Simulation summary

| crystal | case | functional | remark | result |
|---|---|---|---|---|
| amorphous Si₃N₄ film surface with NH₂ and NH site densities of 4.3 and 4.3 nm⁻², respectively | (benzene)(1,3-cyclohexadiene)ruthenium adsorbed on a full inhibitor layer of acetic acid (bound by AcOH + NH2* → C2H3O2* + NH3; 4.3 per nm²), 10 Pa gas pressure, 1.16 nm² cell | transition-state theory on optB88-vdW//r2SCAN+rVV10 | not checked against measurements; one patch of a glass that a learned potential made; the slab has a lower form; with estimated vibrations | log10 of the equilibrium fractional coverage by the intact molecule, ignoring reactions (250 °C) -5.0 |
| non-crystalline SiO₂ with 4.1 surface OH groups per square nanometer | MoOF4 adsorbed on a full inhibitor layer of (dimethylamino)trimethylsilane (bound by SiMe3(NMe2) + H* → SiC3H9* + C2H7N; 2.8 per nm²), 10 Pa gas pressure, 1.45 nm² cell | transition-state theory on HSE06-D3(BJ)//r2SCAN+rVV10 | not checked against measurements; one patch of a glass that a learned potential made; the slab has a lower form; with estimated vibrations | log10 of the equilibrium fractional coverage by the intact molecule, ignoring reactions (400 °C) -8.8 |
| clean tungsten (110) surface | bis(cyclopentadienyl)dimethylhafnium adsorbed on a full inhibitor layer of 3-hexyne (bound by hexyne → C6H9* + ½ H2; 3.4 per nm²), less one molecule per cell,, 10 Pa gas pressure, 1.48 nm² cell | transition-state theory on r2SCAN+rVV10 | not checked against measurements; with estimated vibrations | log10 of the equilibrium fractional coverage by the intact molecule, ignoring reactions (250 °C) -7.0 |
| clean ruthenium (0001) surface | dicarbonyl(cyclopentadienyl)(ethyl)ruthenium adsorbed on a full inhibitor layer of aniline (bound by aniline → C6H6N* + ½ H2; 1.9 per nm²), less one molecule per cell,, 10 Pa gas pressure, 1.57 nm² cell | transition-state theory on rev-vdW-DF2//r2SCAN+rVV10 | not checked against measurements; with estimated vibrations | log10 of the equilibrium fractional coverage by the intact molecule, ignoring reactions (250 °C) 0.0 |